Calculated properties

LaCuTe2 (P-42_1m, tetragonal) by SCAN0 -> theoretical band gap Eg 2.42 eV
Na2AuF (R-3m, rhombohedral) by hybrid DFT (HSE06) -> theoretical band gap Eg 0.00 eV
GaPbIO6 (P312, trigonal) by evGW0@r²SCAN -> theoretical band gap Eg 4.34 eV
Te4As3PCl4 (P3m1, trigonal) by rVV10 -> theoretical band gap Eg 0.74 eV
TaSnS3Se (P3m1, trigonal) by HSE06+D3(BJ) -> theoretical band gap Eg 0.00 eV
Mg2ZnO3 (I4/mmm) by HSE03 -> theoretical band gap Eg 4.01 eV
La2Rh2Au (P2/m, monoclinic) by hybrid DFT (HSE06) -> theoretical band gap Eg 0.00 eV
L1₂-ordered Pt3Ag, uniaxial ε_[110] = +2%, ε⊥ = 0 by DFT (r2SCAN) -> theoretical band gap Eg 0.00 eV
GaBP2 (P-4m2, tetragonal) by hybrid DFT (HSE06) -> theoretical band gap Eg 1.20 eV
GeF4 (I-43m), at 2 GPa by HSE06+D3 -> theoretical band gap Eg 7.92 eV
LaZrTaO6 (P-31c, trigonal), using the LaTiTaO6 cell parameters by DD-r²SCANH -> theoretical band gap Eg 6.79 eV
HP-bismuth trioxide, +1.6% isotropic strain within the (10-10) plane by hybrid DFT (HSE06) -> theoretical band gap Eg 2.78 eV; vs experiment: Bi2O3 (phase not stated): band gap = 2.8 eV (n-type)